First-principles data

K6MnS4 (P63mc); r²SCAN+rVV10; spin polarisation of the current along its most favourable direction: 0.0 %; maximum altermagnetic spin splitting: 0.00 eV; average altermagnetic (AM) splitting of opposite-spin bands: 0.000 eV; energy gain of the most stable altermagnetic configuration over the lowest non-altermagnetic one: -0.4 meV per magnetic atom